Relaxed structures from a DFT study of a regular Si-O bond near the interface of HfSiO4 on Si(001)

They can include metastable forms and reference structures, such as a clean host or a free molecule. Learned potentials proposed many of the starting structures, and made any amorphous part.

A reaction's end (H6Hf19O89Si123), relaxed in HSE06:
237
Lattice="10.8885 0 0 0 10.8885 0 -1.2979 0.0441 32.6726" pbc="T T T"
O 1.184 3.925 0.085
O 3.589 6.799 0.1
O 9.244 1.409 0.151
Si 5.619 10.23 0.444
Si 0.239 5.216 0.465
Si 4.821 5.758 0.45
Si 8.104 2.481 0.633
Si 7.416 8.635 0.636
Si 10.348 0.33 0.698
Si 2.547 7.912 0.733
Si 2.259 2.872 0.757
Si 9.318 4.167 1.735
Si 6.473 1.22 1.759
Si 6.44 6.859 1.806
Si 3.832 4.133 1.905
Si 3.837 9.517 1.856
Si 9.175 9.555 1.885
Si 1.028 1.4 2.058
Si 1.092 6.716 2.063
Si 5.178 2.663 3.142
Si 7.875 5.469 3.089
Si 10.539 8.154 3.219
Si 2.455 10.866 3.23
Si 7.839 0.008 3.276
Si 10.562 2.832 3.293
Si 5.11 8.135 3.283
Si 2.491 5.411 3.382
Si 6.545 4.065 4.489
Si 3.794 1.367 4.57
Si 9.205 1.408 4.597
Si 9.175 6.798 4.562
Si 1.061 9.503 4.56
Si 6.484 9.516 4.617
Si 1.065 4.086 4.682
Si 3.804 6.811 4.692
Si 10.592 0.009 5.902
Si 7.854 2.748 5.945
Si 5.197 5.405 5.928
Si 2.427 2.688 5.97
Si 10.557 5.469 5.954
Si 7.844 8.147 5.955
Si 2.397 8.174 5.976
Si 5.126 10.893 5.953
Si 1.055 1.328 7.316
Si 6.497 1.372 7.293
Si 3.802 4.072 7.285
Si 9.217 4.092 7.319
Si 1.032 6.812 7.314
Si 6.506 6.777 7.329
Si 3.757 9.541 7.324
Si 9.229 9.531 7.266
Si 2.419 5.434 8.627
Si -0.316 8.183 8.65
Si 7.86 10.879 8.626
Si -0.308 2.705 8.654
Si 5.146 2.725 8.654
Si 7.864 5.433 8.699
Si 5.116 8.153 8.657
Si 2.404 10.882 8.704
Si 9.201 1.344 10.004
Si 3.796 1.379 10.016
Si 1.081 4.062 9.993
Si 6.485 4.067 10.045
Si 3.745 6.793 10.018
Si 9.226 6.828 10.017
Si 1.032 9.503 10.046
Si 6.493 9.524 9.995
Si -0.285 5.438 11.316
Si 2.462 2.742 11.38
Si 7.83 2.671 11.385
Si 5.113 5.447 11.378
Si 2.391 8.137 11.405
Si 7.832 8.163 11.366
Si -0.344 10.87 11.37
Si 5.151 10.902 11.36
Si 1.091 1.327 12.647
Si 9.218 4.088 12.631
Si 6.474 6.8 12.733
Si 3.789 9.54 12.694
Si 9.141 9.541 12.743
Si 6.468 1.337 12.808
Si 3.804 4.104 12.798
Si 1.033 6.742 12.759
Si -0.256 2.738 13.897
Si 7.821 5.364 14.021
Si -0.453 8.068 14.012
Si 2.434 10.884 14.045
Si 5.156 8.234 14.082
Si 5.152 2.74 14.187
Si 2.441 5.454 14.178
Si 7.791 10.845 14.204
Si 0.965 9.405 15.239
Si 9.269 1.454 15.263
Si 1.04 3.997 15.396
Si 9.061 6.767 15.412
Si 3.807 1.336 15.497
Si 3.85 6.889 15.485
Si 6.574 4.06 15.56
Si 6.456 9.453 15.675
Si -0.178 0.108 16.464
Si -0.488 5.287 16.577
Si 5.595 5.876 16.687
Si 2.509 8.412 16.718
Si 2.057 2.366 16.784
Si 8.341 2.969 16.791
Si 7.314 7.529 16.867
H 2.42 10.732 17.015
Si 4.87 10.657 17.021
O 1.11 0.993 17.064
O 3.121 10.041 17.137
O 9.354 4.199 17.227
H 9.993 10.355 17.593
O 0.307 6.193 17.665
O 5.285 0.931 18.134
O 8.217 2.058 18.107
H 5.18 5.523 18.069
O 2.213 2.861 18.32
O 2.265 8.001 18.275
O 4.871 9.323 18.344
O 7.577 7.627 18.499
H 5.746 9.016 18.612
Hf 0.639 7.196 19.296
O 3.175 0.692 19.708
Si 4.792 1.091 19.659
O 9.981 8.601 19.744
O -0.255 0.521 19.803
Hf 8.864 1.768 19.964
O 9.819 5.931 19.994
Hf 3.356 9.454 19.99
Hf 1.531 2.145 20.067
O 5.11 2.555 20.226
O -0.1 3.314 20.177
O 1.356 9.299 20.162
O 7.544 0.438 20.341
O 8.343 3.674 20.449
O 4.301 5.145 20.359
Hf 8.28 7.349 20.365
Si -0.14 9.896 20.443
O 1.876 6.291 20.468
O 5.228 10.687 20.599
Si 9.721 4.443 20.724
O 4.094 7.783 20.686
Si 3.397 6.331 21.017
O 2.735 3.243 21.121
Si 4.275 3.684 21.056
O 7.614 9.041 21.27
Si 6.66 10.432 21.504
O 7.111 6.263 21.643
O 1.408 1.026 21.941
O -0.498 9.934 22.009
O 9.384 1.681 22.113
O 3.164 9.848 22.104
O 9.954 4.795 22.294
O 9.321 7.427 22.338
O 4.975 3.898 22.529
O 3.465 6.364 22.606
O 5.773 9.303 22.637
O 6.982 0.627 22.706
Si 2.688 0.377 22.769
O 3.845 1.438 22.956
Si 8.091 1.726 23.149
Si 9.68 6.104 23.214
Hf 7.36 8.054 23.194
Hf -0.151 0.406 23.317
Hf 6.611 5.075 23.333
Hf 4.111 8.172 23.254
O 7.445 3.179 23.386
O 5.749 6.986 23.827
O 2.077 8.047 24.029
O 1.868 0.084 24.147
O 8.276 5.986 24.06
Hf 4.579 2.756 24.245
O 0.066 6.224 24.169
O 8.973 1.042 24.37
O 7.874 9.173 24.668
Si 1.35 6.861 24.886
O -0.216 10.039 24.947
O 5.705 1.376 25.011
O 4.012 9.176 25.117
O 5.663 4.424 25.181
O 2.43 5.715 25.273
O 3.009 3.17 25.36
Hf 1.768 9.459 25.73
Hf 8.89 10.348 25.805
Si 2.521 4.432 26.244
O 0.956 7.723 26.195
Si 5.926 1.123 26.567
Si 4.554 9.268 26.643
O 7.457 0.709 26.921
O -1.046 1.186 26.98
O 1.071 4.29 26.971
O 5.082 10.735 27.018
O 5.661 8.162 27.056
Hf 5.72 4.439 27.233
O 1.196 10.626 27.242
O 5.615 2.509 27.302
O 8.991 9.207 27.42
O 3.594 4.638 27.474
O 3.182 9.133 27.478
Si 0.215 0.778 27.846
O 7.636 4.714 27.758
O 1.139 2.018 28.412
Si 5.804 7.664 28.616
Hf 8.414 1.105 28.689
O 5.2 6.155 28.657
Hf 0.601 4.091 28.808
O 9.572 3.205 28.91
Si 8.48 8.909 28.912
Si 8.65 4.593 29.007
O 7.386 7.703 28.994
O 3.55 0.85 29.061
O -0.921 5.602 29.082
O -0.585 0.315 29.211
O 7.849 10.278 29.481
Si 2.324 1.696 29.582
O 5.262 3.825 29.557
O 4.903 8.579 29.569
Hf 3.684 5.049 29.715
O 1.616 5.711 29.668
Hf 3.35 9.787 29.66
O 7.173 2.084 29.782
O -1.084 8.512 29.83
O 2.42 3.306 29.902
O 1.618 8.783 29.922
O 7.729 4.549 30.348
Si 6.553 3.4 30.439
Hf 0.167 7.01 30.412
O 1.597 0.661 30.605
Hf 0.204 10.097 30.751
O 3.974 5.381 31.607
O 3.849 10.247 31.565
O -0.951 6.093 31.739
H 6.543 8.269 31.944
O 6.118 3.176 31.969
O 0.419 8.411 32.058
O -1.025 10.773 32.073
H 1.65 2.21 32.331
